Relaxed structures from a DFT study of interstitial Cl inside the layer in free-standing monolayer ZrNCl (β)

They can include metastable forms and reference structures, such as a clean host or a free molecule. Learned potentials proposed many of the starting structures, and made any amorphous part.

A slab (Cl55N54Zr54, charge +2, net moment 1 μB), relaxed in HSE06:
163
Lattice="16.2183 9.3637 0 -16.2183 9.3637 0 0 0 22" pbc="T T F"
Cl 3.641 2.106 7.585
Cl -0.053 2.169 7.672
Cl 1.829 17.638 7.705
Cl -9.033 5.215 7.811
Cl -5.394 5.176 7.81
Cl -1.828 5.157 7.812
Cl 1.787 5.207 7.781
Cl 5.412 5.216 7.762
Cl 9.046 5.222 7.77
Cl -10.805 8.338 7.813
Cl -7.173 8.297 7.789
Cl -3.578 8.293 7.794
Cl 0.001 8.317 7.792
Cl 3.594 8.339 7.784
Cl 7.204 8.347 7.777
Cl 10.831 8.339 7.804
Cl 14.408 8.326 7.811
Cl -8.985 11.436 7.77
Cl -5.373 11.435 7.78
Cl 12.624 11.422 7.817
Cl -1.777 11.455 7.796
Cl 1.796 11.483 7.811
Cl 5.378 11.484 7.801
Cl 9.006 11.459 7.797
Cl -3.575 14.585 7.807
Cl 0.002 14.612 7.832
Cl 3.551 14.623 7.855
Zr 1.854 1.149 9.19
Zr 7.263 4.194 9.545
Zr 5.405 7.297 9.549
Zr -10.742 10.463 9.535
Zr -3.612 4.141 9.615
Zr -7.219 4.167 9.588
Zr -0.044 4.18 9.576
Zr 3.625 4.156 9.55
Zr -8.994 7.288 9.592
Zr -5.393 7.262 9.585
Zr -1.805 7.281 9.583
Zr 1.802 7.283 9.563
Zr 9.005 7.298 9.567
Zr 12.592 7.272 9.602
Zr -7.16 10.389 9.567
Zr -3.585 10.388 9.572
Zr 0.01 10.404 9.582
Zr 3.591 10.424 9.581
Zr 7.184 10.42 9.574
Zr 10.773 10.415 9.585
Zr 14.359 10.389 9.603
Zr -5.392 13.517 9.571
Zr -1.802 13.503 9.588
Zr 5.393 13.538 9.602
Zr 1.788 13.553 9.63
Zr -0.034 16.64 9.611
Zr 3.597 16.646 9.634
N 0.045 0.06 9.719
N 1.725 3.166 10.003
N 5.487 3.186 9.993
N -7.2 6.235 10.042
N -0.007 6.243 10.035
N 3.609 6.229 10
N 10.813 6.247 10.036
N 7.211 6.266 10.011
N -5.367 9.337 10.029
N -12.611 9.367 10.036
N -8.936 9.352 10.027
N -1.784 9.358 10.035
N 1.803 9.364 10.029
N 5.388 9.379 10.021
N 8.986 9.374 10.029
N -7.181 12.48 10.016
N -3.596 12.473 10.031
N 7.193 12.498 10.044
N -1.807 3.037 10.103
N -3.593 6.208 10.054
N -10.837 6.258 10.06
N 12.585 9.367 10.075
N 0.011 12.495 10.057
N 3.576 12.515 10.061
N 10.808 12.485 10.054
N -1.802 15.599 10.076
N 1.742 15.681 10.121
N -12.701 10.705 10.456
N 3.613 4.177 11.689
N -8.998 7.261 11.745
N -5.39 7.262 11.742
N -1.804 7.283 11.74
N 1.807 7.281 11.717
N 5.404 7.295 11.705
N 9.002 7.287 11.721
N -7.134 10.41 11.728
N -3.582 10.394 11.731
N 0.01 10.41 11.737
N 3.593 10.424 11.734
N 7.185 10.412 11.73
N 10.766 10.407 11.742
N -8.977 13.541 11.714
N -5.396 13.525 11.725
N -1.81 13.498 11.743
N 9.005 13.518 11.745
N -3.582 4.124 11.769
N -0.019 4.173 11.76
N -12.607 7.304 11.788
N 12.596 7.275 11.772
Cl -14.821 10.136 11.779
N -10.62 10.373 11.757
N 5.397 13.532 11.753
N 1.788 13.589 11.777
N 14.473 10.223 11.858
N -0.128 16.812 11.86
Zr 1.825 3.283 12.132
Zr -10.749 12.492 12.121
Zr -1.804 3.088 12.233
Zr -10.797 6.233 12.212
Zr -7.195 6.229 12.196
Zr -3.596 6.23 12.202
Zr 10.776 6.225 12.19
Zr -0.01 6.272 12.185
Zr 3.623 6.274 12.152
Zr 7.206 6.252 12.165
Zr -8.882 9.338 12.195
Zr -5.364 9.346 12.188
Zr 12.499 9.341 12.197
Zr -12.366 9.388 12.223
Zr -1.789 9.364 12.191
Zr 1.807 9.367 12.181
Zr 5.39 9.376 12.176
Zr 8.962 9.364 12.186
Zr -7.184 12.483 12.175
Zr -3.613 12.456 12.189
Zr 0.004 12.477 12.206
Zr 3.593 12.502 12.208
Zr 7.196 12.486 12.197
Zr 10.79 12.487 12.205
Zr -1.873 15.532 12.198
Zr 1.788 15.659 12.253
Zr 15.743 9.102 13.021
Cl 3.514 2.042 13.875
Cl 5.393 5.174 13.932
Cl -5.398 5.181 13.988
Cl -1.792 5.186 13.988
Cl 1.829 5.196 13.952
Cl 9.008 5.207 13.968
Cl -10.774 8.342 14.019
Cl -7.16 8.308 13.996
Cl -3.582 8.314 13.983
Cl 0.016 8.317 13.976
Cl 3.605 8.319 13.962
Cl 7.184 8.317 13.965
Cl 10.745 8.321 13.982
Cl -5.382 11.441 13.978
Cl -1.792 11.44 13.983
Cl 5.393 11.447 13.98
Cl 8.992 11.438 13.984
Cl 12.605 11.398 13.988
Cl -8.972 11.469 13.969
Cl 1.797 11.457 13.983
Cl -3.632 14.52 13.983
Cl -0.042 14.596 13.989
Cl 3.592 14.586 14.003
Cl 7.209 14.561 13.993
Cl -0.043 2.12 14.152
Cl 1.777 17.635 14.196
Cl 14.051 8.121 14.415

A slab (Cl55N54Zr54, charge +2, net moment 1 μB), relaxed in HSE06:
163
Lattice="16.2183 9.3637 0 -16.2183 9.3637 0 0 0 22" pbc="T T F"
Cl 10.393 8.566 7.609
Cl 14.327 8.415 7.846
Cl 0.431 14.316 7.787
Cl -3.727 14.599 7.846
Cl -0.017 2.058 8.044
Cl -14.321 8.343 7.97
Cl -1.771 11.353 7.97
Cl -5.394 11.473 8.043
Cl 3.616 2.086 8.059
Cl -8.983 5.22 8.083
Cl -5.41 5.215 8.073
Cl -1.814 5.176 8.064
Cl 1.797 5.176 8.069
Cl 5.394 5.2 8.073
Cl 8.982 5.265 8.06
Cl -10.761 8.336 8.062
Cl -7.188 8.342 8.069
Cl -3.602 8.312 8.059
Cl 0.015 8.274 8.062
Cl 3.603 8.292 8.083
Cl 7.127 8.331 8.074
Cl 1.874 11.339 8.065
Cl 5.417 11.439 8.082
Cl 12.547 11.439 8.06
Cl -8.993 11.47 8.064
Cl 8.964 11.513 8.074
Cl 3.731 14.558 8.064
Zr 12.092 7.586 8.975
N -1.212 15.267 9.47
Zr -1.678 13.29 9.68
Zr 0.267 16.659 9.681
Zr 1.817 1.048 9.834
Zr -0.014 4.131 9.841
Zr -3.609 4.171 9.849
Zr 7.199 4.163 9.848
Zr -12.508 7.292 9.846
Zr 0.046 10.309 9.846
Zr -7.188 10.433 9.841
Zr -3.602 10.389 9.833
Zr 14.378 10.351 9.791
Zr 1.861 13.492 9.802
Zr -5.378 13.587 9.791
Zr 3.601 4.146 9.859
Zr -7.227 4.21 9.872
Zr 1.796 7.236 9.868
Zr -8.972 7.314 9.868
Zr -5.393 7.295 9.858
Zr -1.801 7.263 9.853
Zr 5.356 7.277 9.872
Zr 8.878 7.32 9.857
Zr -10.793 10.415 9.853
Zr 3.605 10.383 9.872
Zr 7.16 10.433 9.867
Zr 10.715 10.501 9.857
Zr 5.426 13.537 9.872
N 10.847 6.465 10.177
N 12.439 9.224 10.177
N -3.576 12.509 10.231
N -0.006 18.694 10.232
N -1.825 3.05 10.274
N 1.793 3.103 10.299
N 5.414 3.125 10.31
N -5.429 3.17 10.318
N -3.602 6.235 10.31
N -0.013 6.204 10.311
N 3.589 6.212 10.328
N 7.156 6.24 10.318
N -10.751 6.254 10.331
N -7.188 6.272 10.327
N -1.8 9.347 10.292
N 1.824 9.306 10.331
N -12.598 9.372 10.292
N -8.983 9.396 10.311
N -5.393 9.383 10.299
N 5.395 9.357 10.336
N 8.973 9.386 10.287
N 0.06 12.383 10.265
N -7.157 12.542 10.274
N 3.625 12.474 10.313
N 7.209 12.499 10.336
N 1.921 15.607 10.265
Cl -2.396 15.953 10.464
N 14.346 10.306 11.918
N -5.355 13.637 11.917
N -0.03 4.117 11.988
N 3.591 4.128 12.013
N -7.216 4.194 12.031
N -3.594 4.152 11.998
N 1.785 7.242 12.027
N -12.579 7.29 12.002
N -8.982 7.319 12.027
N -5.383 7.313 12.012
N -1.8 7.277 12.006
N 5.376 7.275 12.031
N 8.974 7.291 11.983
N -14.446 10.36 11.975
N -10.805 10.407 12.006
N 0.013 10.372 12.002
N 3.592 10.402 12.028
N 7.192 10.415 12.024
N 10.788 10.433 11.983
N -7.183 10.454 11.987
N -3.58 10.454 11.974
N -8.996 13.523 11.998
N 1.794 13.531 11.978
N 5.403 13.539 12.027
N -1.729 13.618 11.956
N -0.042 16.539 11.957
Zr -1.817 3.08 12.418
Zr 1.783 3.085 12.448
Zr 10.759 6.277 12.435
Zr -12.607 9.361 12.447
Zr -5.384 9.4 12.448
Zr -1.795 9.36 12.447
Zr 12.559 9.394 12.435
Zr -7.179 12.52 12.418
Zr -3.553 12.536 12.385
Zr 0.028 12.459 12.423
Zr 1.84 15.597 12.423
N -3.547 16.615 12.37
Zr -0.018 18.66 12.386
Zr -5.419 3.162 12.47
Zr -3.594 6.249 12.462
Zr -0.016 6.209 12.463
Zr 3.581 6.21 12.482
Zr 7.167 6.234 12.47
Zr -10.781 6.261 12.482
Zr -7.191 6.281 12.482
Zr 1.802 9.329 12.482
Zr -8.988 9.395 12.463
Zr 5.384 9.36 12.486
Zr 8.97 9.388 12.457
Zr -10.812 12.475 12.462
Zr 3.606 12.485 12.466
Zr 7.201 12.507 12.485
Zr -1.683 15.538 12.869
Cl -0.055 2.004 14.182
Cl 1.772 5.145 14.248
Cl -1.808 5.165 14.234
Cl 9.052 5.225 14.22
Cl 10.805 8.329 14.241
Cl -7.173 8.38 14.248
Cl -3.589 8.367 14.236
Cl -12.643 11.411 14.236
Cl 12.616 11.398 14.22
Cl -8.98 11.47 14.234
Cl -5.366 11.533 14.181
Cl -1.786 11.488 14.195
Cl 1.786 11.457 14.239
Cl 3.586 14.575 14.239
Cl 1.773 17.653 14.196
Cl -9.003 5.226 14.269
Cl -5.384 5.213 14.256
Cl 5.409 5.178 14.256
Cl -10.806 8.343 14.251
Cl -0.013 8.309 14.251
Cl 3.588 8.306 14.269
Cl 7.217 8.316 14.253
Cl 5.399 11.45 14.263
Cl 9.022 11.442 14.253
Cl 14.492 8.371 14.359
Cl -3.606 14.478 14.359
Cl 0.079 14.521 14.391

A slab (Cl55N54Zr54, charge +1), relaxed in HSE06:
163
Lattice="16.2183 9.3637 0 -16.2183 9.3637 0 0 0 22" pbc="T T F"
Cl 13.076 7.55 7.41
Cl 3.772 2.178 8.151
Cl 0.103 2.314 8.22
Cl -14.163 8.296 8.219
Cl -3.54 2.125 8.34
Cl -5.387 5.216 8.35
Cl -1.786 5.226 8.342
Cl 5.425 5.243 8.321
Cl 8.991 5.191 8.313
Cl 1.842 5.268 8.322
Cl -10.736 8.325 8.321
Cl 10.452 8.5 8.311
Cl -8.965 11.44 8.321
Cl 1.824 11.455 8.35
Cl -3.631 14.166 8.311
Cl 0.07 14.6 8.34
Cl 3.632 14.568 8.342
Cl -8.993 5.213 8.353
Cl -7.178 8.311 8.351
Cl -3.583 8.314 8.359
Cl 0.018 8.334 8.353
Cl 3.608 8.355 8.351
Cl 7.145 8.357 8.351
Cl -5.408 11.373 8.351
Cl -1.759 11.397 8.352
Cl 5.409 11.468 8.359
Cl 8.99 11.506 8.352
Cl 15.318 8.844 8.52
Zr 2 1.155 9.75
Zr 12.605 7.278 9.842
Zr -7.198 4.17 10.146
Zr -3.601 4.18 10.129
Zr 0.032 4.205 10.083
Zr 3.66 4.221 10.092
Zr 7.24 4.181 10.108
Zr -12.561 7.29 10.083
Zr -8.973 7.285 10.135
Zr -1.787 7.293 10.147
Zr 1.822 7.314 10.135
Zr 5.421 7.314 10.14
Zr 9.002 7.309 10.102
Zr -10.732 10.423 10.092
Zr -7.174 10.402 10.14
Zr 0.012 10.41 10.146
Zr 10.803 10.414 10.093
Zr -5.388 13.505 10.102
Zr -1.798 13.513 10.093
Zr 1.819 13.519 10.129
Zr 5.422 13.534 10.147
Zr -1.772 1.129 10.177
Zr -5.388 7.283 10.152
Zr -3.587 10.386 10.157
Zr 3.614 10.42 10.153
Zr 7.2 10.428 10.157
Zr 0.092 16.628 10.177
N 1.874 3.115 10.492
N 5.43 3.135 10.546
N 10.844 6.261 10.466
N -12.584 9.429 10.492
N 12.664 9.371 10.455
N -1.771 15.646 10.455
N -5.386 3.131 10.58
N -1.771 3.149 10.589
N -7.188 6.245 10.602
N -3.585 6.243 10.602
N 0.025 6.25 10.581
N -10.794 6.261 10.581
N 3.623 6.268 10.584
N 7.211 6.253 10.574
N -8.979 9.367 10.584
N -5.392 9.35 10.613
N -1.778 9.356 10.61
N 1.814 9.38 10.602
N 5.402 9.383 10.613
N 8.976 9.403 10.61
N -3.588 12.436 10.61
N -7.198 12.483 10.574
N 0.018 12.498 10.58
N 3.614 12.501 10.602
N 7.213 12.51 10.61
N 1.841 15.62 10.589
N 0.534 0.309 10.927
N 1.5 0.866 11.99
N 0.04 4.151 12.241
N 3.597 4.158 12.243
N -12.604 7.323 12.241
N 9.033 7.287 12.249
N 12.622 7.287 12.207
N -10.819 10.4 12.243
N 10.836 10.388 12.24
N -5.391 13.543 12.249
N -1.804 13.554 12.24
N -7.184 4.16 12.301
N -3.573 4.152 12.288
N 7.214 4.165 12.263
N -8.992 7.29 12.291
N -5.385 7.275 12.31
N -1.776 7.275 12.302
N 1.817 7.295 12.291
N 5.42 7.29 12.297
N -7.195 10.413 12.297
N -3.589 10.384 12.315
N 0.011 10.426 12.301
N 3.608 10.427 12.31
N 7.198 10.427 12.315
N 14.436 10.363 12.274
N 1.81 13.558 12.288
N 5.412 13.552 12.302
N -0.026 16.685 12.274
Zr 1.782 3.12 12.607
Zr -12.625 9.347 12.606
Zr -5.386 3.109 12.726
Zr -1.793 3.131 12.737
Zr 5.418 3.128 12.686
Zr 3.618 6.25 12.733
Zr 7.229 6.248 12.719
Zr -10.788 6.262 12.732
Zr 0.029 6.254 12.732
Zr 10.842 6.26 12.657
Zr 12.593 9.319 12.652
Zr -8.997 9.373 12.733
Zr 9.012 9.368 12.725
Zr -7.193 12.5 12.719
Zr -3.6 12.485 12.725
Zr -0.001 12.509 12.727
Zr -1.852 15.611 12.652
Zr 1.814 15.609 12.737
Zr -7.186 6.241 12.753
Zr -3.584 6.243 12.75
Zr -5.393 9.362 12.759
Zr -1.785 9.366 12.756
Zr 1.812 9.384 12.753
Zr 5.411 9.376 12.759
Zr 3.614 12.502 12.75
Zr 7.219 12.499 12.756
Zr 16.104 9.298 12.983
Cl 3.415 1.972 14.361
Cl 0.032 2.08 14.541
Cl -8.999 5.221 14.54
Cl -5.371 5.183 14.536
Cl -1.749 5.164 14.522
Cl 1.815 5.155 14.489
Cl 5.39 5.162 14.508
Cl 9.025 5.211 14.495
Cl -7.207 8.33 14.541
Cl 0.022 8.323 14.54
Cl 3.611 8.321 14.541
Cl 7.233 8.313 14.525
Cl 10.837 8.317 14.481
Cl -14.401 8.352 14.541
Cl -10.846 8.358 14.489
Cl 9.053 11.436 14.523
Cl 12.65 11.414 14.496
Cl -9.053 11.45 14.508
Cl -5.403 11.471 14.525
Cl -1.788 11.487 14.523
Cl 1.803 11.485 14.536
Cl -3.597 14.591 14.481
Cl -0.009 14.612 14.496
Cl 3.598 14.631 14.522
Cl -3.578 8.308 14.552
Cl 14.33 8.274 14.59
Cl 5.406 11.475 14.552

A slab (Cl55N54Zr54, charge +1), relaxed in HSE06:
163
Lattice="16.2183 9.3637 0 -16.2183 9.3637 0 0 0 22" pbc="T T F"
Cl 3.636 2.101 7.586
Cl -0.02 2.222 7.627
Cl 5.409 5.212 7.734
Cl 7.203 8.345 7.745
Cl 14.311 8.269 7.747
Cl -8.989 11.436 7.741
Cl -5.373 11.432 7.746
Cl -7.177 14.582 7.738
Cl 1.891 17.624 7.655
Cl -9.026 5.213 7.777
Cl -5.385 5.172 7.778
Cl -1.82 5.161 7.786
Cl 1.792 5.206 7.761
Cl -10.79 8.337 7.784
Cl -7.167 8.294 7.754
Cl -3.573 8.291 7.761
Cl 0.004 8.316 7.761
Cl 3.595 8.337 7.753
Cl 10.814 8.335 7.774
Cl 12.636 11.42 7.791
Cl -1.775 11.458 7.765
Cl 1.798 11.485 7.78
Cl 5.381 11.484 7.768
Cl 9.014 11.456 7.766
Cl -3.587 14.57 7.776
Cl 0.006 14.619 7.804
Cl 3.559 14.623 7.828
Zr 1.766 1.092 9.188
Zr 3.608 4.13 9.533
Zr 7.258 4.191 9.521
Zr 1.804 7.279 9.541
Zr 5.402 7.291 9.524
Zr 9.009 7.297 9.543
Zr -7.16 10.387 9.539
Zr -3.581 10.393 9.544
Zr 7.192 10.417 9.546
Zr -10.761 10.46 9.507
Zr -5.39 13.52 9.546
Zr -3.591 4.12 9.592
Zr -7.209 4.161 9.559
Zr -0.042 4.17 9.567
Zr -8.993 7.287 9.565
Zr -5.384 7.256 9.557
Zr -1.801 7.278 9.559
Zr 12.602 7.277 9.577
Zr 14.446 10.341 9.568
Zr 0.013 10.412 9.555
Zr 3.591 10.431 9.553
Zr 10.8 10.406 9.561
Zr -1.794 13.528 9.563
Zr 5.394 13.541 9.576
Zr 1.78 13.581 9.607
Zr -0.033 16.74 9.572
Zr 3.592 16.65 9.618
N 0.034 0.053 9.685
N -5.401 3.118 10.024
N 1.713 3.153 10.002
N 5.481 3.183 9.97
N -7.193 6.232 10.01
N -3.585 6.2 10.025
N -0.004 6.246 10.014
N 3.608 6.222 9.975
N 10.81 6.243 10.011
N -10.829 6.254 10.034
N 7.21 6.264 9.982
N -8.932 9.35 9.997
N -5.362 9.334 9.996
N -12.614 9.353 10.02
N -1.78 9.36 10.004
N 1.806 9.366 9.999
N 5.39 9.379 9.99
N 8.993 9.373 10
N -7.182 12.479 9.986
N -3.593 12.476 10.001
N 0.014 12.502 10.026
N 3.574 12.522 10.03
N 7.198 12.496 10.011
N -1.785 3.023 10.083
N 12.603 9.358 10.052
N -1.801 15.616 10.052
N 1.739 15.704 10.1
N -12.719 10.688 10.429
N -3.577 4.119 11.742
N 3.609 4.176 11.672
N -8.991 7.258 11.718
N -5.384 7.26 11.711
N -1.804 7.287 11.714
N 1.811 7.285 11.694
N 5.405 7.296 11.678
N 9 7.287 11.696
N -10.61 10.377 11.729
N -7.129 10.408 11.698
N -3.579 10.395 11.701
N 0.013 10.413 11.708
N 3.596 10.427 11.704
N 7.188 10.411 11.7
N 10.769 10.408 11.714
N -8.977 13.539 11.689
N -5.395 13.521 11.7
N -1.807 13.498 11.713
N 5.401 13.527 11.726
N 9.009 13.516 11.714
N 1.788 13.594 11.75
N -0.02 4.184 11.755
N -12.599 7.296 11.779
N 12.593 7.271 11.758
Cl -14.776 10.15 11.852
N 14.452 10.235 11.881
N -0.13 16.79 11.876
Zr 1.817 3.284 12.122
Zr 3.623 6.271 12.122
Zr 7.206 6.251 12.134
Zr 1.81 9.371 12.149
Zr 5.392 9.377 12.141
Zr -10.754 12.486 12.095
Zr -7.182 12.482 12.143
Zr -1.802 3.073 12.212
Zr -10.795 6.231 12.184
Zr -7.19 6.226 12.162
Zr -3.591 6.223 12.169
Zr 10.781 6.226 12.162
Zr -0.009 6.274 12.162
Zr -8.878 9.337 12.161
Zr -5.359 9.345 12.153
Zr 12.51 9.343 12.169
Zr -12.357 9.389 12.197
Zr -1.786 9.367 12.158
Zr 8.969 9.363 12.153
Zr -3.608 12.46 12.155
Zr 0.006 12.485 12.175
Zr 3.592 12.508 12.174
Zr 7.201 12.484 12.163
Zr 10.798 12.482 12.175
Zr -1.865 15.538 12.168
Zr 1.777 15.669 12.23
Zr 15.745 9.102 12.991
Cl 3.565 2.061 13.869
Cl 1.835 5.212 13.941
Cl 5.4 5.181 13.909
Cl 9.008 5.205 13.945
Cl 3.609 8.325 13.937
Cl 7.183 8.318 13.939
Cl -8.96 11.468 13.946
Cl -5.398 5.184 13.961
Cl -1.802 5.199 13.97
Cl -10.754 8.339 13.998
Cl -7.152 8.307 13.968
Cl -3.582 8.316 13.956
Cl 0.017 8.325 13.953
Cl 10.74 8.322 13.961
Cl -5.378 11.437 13.951
Cl -1.792 11.435 13.957
Cl 5.396 11.443 13.953
Cl 8.988 11.438 13.959
Cl 12.574 11.417 13.98
Cl 1.801 11.453 13.957
Cl -3.633 14.512 13.961
Cl -0.042 14.558 13.978
Cl 3.602 14.569 13.983
Cl 7.217 14.557 13.968
Cl -0.063 2.137 14.16
Cl 1.759 17.593 14.218
Cl 14.062 8.126 14.414

A slab (Cl55N54Zr54, net moment 1 μB), relaxed in HSE06:
163
Lattice="16.2183 9.3637 0 -16.2183 9.3637 0 0 0 22" pbc="T T F"
Cl -3.595 2.129 7.893
Cl -0.01 2.129 7.893
Cl 3.643 2.103 7.868
Cl -9.004 5.205 7.889
Cl -5.413 5.223 7.888
Cl -1.802 5.243 7.888
Cl 1.809 5.223 7.888
Cl 5.4 5.205 7.89
Cl 8.975 5.182 7.888
Cl -10.79 8.319 7.888
Cl -7.208 8.323 7.89
Cl -3.61 8.327 7.89
Cl 0.006 8.328 7.89
Cl 3.604 8.323 7.89
Cl 7.186 8.318 7.888
Cl 10.775 8.291 7.893
Cl 14.416 8.324 7.914
Cl -9.011 11.437 7.89
Cl -5.421 11.428 7.888
Cl -1.802 11.4 7.868
Cl 1.817 11.428 7.888
Cl 5.406 11.437 7.889
Cl 8.971 11.467 7.868
Cl 0.046 14.55 7.893
Cl 3.639 14.545 7.888
Cl -3.651 14.55 7.893
Cl 1.839 17.655 7.893
Zr -1.802 1.11 9.71
Zr 1.884 1.088 9.674
Zr -7.22 4.179 9.695
Zr -3.614 4.191 9.694
Zr 0.01 4.191 9.695
Zr 3.615 4.179 9.695
Zr 7.201 4.158 9.694
Zr 12.555 7.248 9.71
Zr -12.584 7.277 9.695
Zr -9.004 7.284 9.693
Zr -5.41 7.288 9.693
Zr -1.802 7.291 9.694
Zr 1.806 7.288 9.693
Zr 5.4 7.284 9.693
Zr 8.98 7.277 9.694
Zr -10.792 10.405 9.695
Zr -7.21 10.398 9.693
Zr -3.613 10.386 9.695
Zr 0.009 10.386 9.695
Zr 3.606 10.398 9.693
Zr 7.188 10.405 9.695
Zr 10.73 10.452 9.673
Zr -1.802 13.43 9.673
Zr -5.426 13.502 9.695
Zr 1.822 13.502 9.695
Zr 5.413 13.521 9.694
Zr 0.06 16.612 9.71
N 0.172 0.1 10.096
N 5.407 3.122 10.146
N -5.423 3.165 10.144
N -1.802 3.191 10.132
N 1.819 3.165 10.145
N -10.789 6.234 10.143
N 7.185 6.234 10.143
N 10.752 6.208 10.132
N -7.208 6.251 10.146
N -3.608 6.267 10.143
N 0.004 6.267 10.143
N 3.604 6.251 10.146
N -12.568 9.357 10.145
N -9.003 9.359 10.146
N -5.413 9.36 10.146
N -1.802 9.363 10.146
N 1.809 9.36 10.146
N 5.399 9.359 10.146
N 8.964 9.357 10.144
N 12.442 9.463 10.095
N -3.633 12.448 10.145
N 0.029 12.448 10.145
N -7.227 12.469 10.143
N 3.623 12.469 10.143
N 7.207 12.485 10.146
N -1.802 15.407 10.096
N 1.863 15.571 10.132
Cl 14.416 8.323 11.002
N 1.862 1.075 11.868
N -1.803 1.24 11.903
N -7.227 4.177 11.857
N -3.633 4.198 11.856
N 0.029 4.198 11.856
N 3.623 4.177 11.857
N 7.207 4.161 11.854
N 12.441 7.183 11.903
N -12.568 7.29 11.855
N -9.003 7.287 11.854
N -5.413 7.287 11.854
N -1.802 7.284 11.854
N 1.809 7.287 11.854
N 5.399 7.287 11.854
N 8.964 7.29 11.856
N -10.789 10.413 11.857
N -7.208 10.396 11.854
N -3.608 10.38 11.857
N 0.004 10.38 11.857
N 3.604 10.396 11.854
N 7.185 10.413 11.857
N 10.752 10.439 11.868
N -5.423 13.482 11.856
N -1.802 13.456 11.868
N 1.819 13.481 11.855
N 5.407 13.525 11.854
N 0.172 16.546 11.904
Zr 0.06 0.035 12.289
Zr -5.426 3.145 12.305
Zr 1.822 3.145 12.305
Zr 5.413 3.125 12.306
Zr -1.802 3.216 12.327
Zr -10.792 6.241 12.305
Zr -7.21 6.249 12.307
Zr 3.606 6.249 12.307
Zr 7.188 6.241 12.305
Zr 10.73 6.195 12.328
Zr -3.613 6.261 12.305
Zr 0.009 6.261 12.305
Zr -12.584 9.369 12.305
Zr -9.004 9.363 12.307
Zr -5.41 9.359 12.307
Zr -1.802 9.356 12.306
Zr 1.806 9.359 12.307
Zr 5.4 9.363 12.307
Zr 8.98 9.369 12.305
Zr 12.554 9.398 12.29
Zr -7.22 12.468 12.305
Zr -3.615 12.456 12.306
Zr 0.01 12.456 12.305
Zr 3.616 12.468 12.305
Zr 7.201 12.489 12.306
Zr -1.802 15.537 12.29
Zr 1.884 15.559 12.327
Cl 0.045 2.097 14.107
Cl 3.639 2.101 14.112
Cl -9.01 5.209 14.11
Cl -5.421 5.219 14.112
Cl -1.802 5.248 14.132
Cl 1.817 5.219 14.112
Cl 5.406 5.209 14.11
Cl 8.97 5.179 14.132
Cl -10.79 8.328 14.112
Cl -7.208 8.323 14.11
Cl -3.61 8.32 14.11
Cl 0.006 8.319 14.11
Cl 3.604 8.323 14.11
Cl 7.187 8.328 14.112
Cl 14.416 8.323 14.086
Cl -14.379 8.355 14.107
Cl 10.775 8.355 14.107
Cl -9.004 11.441 14.11
Cl -5.413 11.424 14.112
Cl -1.802 11.405 14.112
Cl 1.809 11.423 14.112
Cl 5.4 11.441 14.11
Cl 8.976 11.464 14.111
Cl 12.568 11.461 14.107
Cl -3.595 14.518 14.107
Cl -0.009 14.517 14.107
Cl 3.644 14.543 14.132
